We ran DFT (r2SCAN) on Mg2La4TlGaN2 (space group I4/mmm) (remark: doubtful: the cell and its end members may not have kept one structure) and found that its energy of mixing from MgLa2TlN and MgLa2GaN in the P4/mmm structure is 4.026 meV/atom.